Calculations on 2H-barium nickel trioxide with r2SCAN meta-GGA yield a lowest q = 0 optical phonon frequency ν_opt (minus sign if imaginary) of 31.79 1/cm, a one-third of the trace of the high-frequency dielectric tensor of 5.556 and an isotropically averaged refractive index n(λ → ∞) of 2.357.
Calculations on RuRh4Ti5 (P4/mmm) with r2SCAN meta-GGA yield a V/N of 15 Å3/atom.
With HSE06 hybrid DFT, we obtain for Nb7Au (P4/mmm, #123) (16 GPa) a computed band-gap energy of 0.0 eV.
With HSE06+D3(BJ), we obtain for Au4Se4Br3Cl (P1) a ΔH_f of -0.2 eV/atom.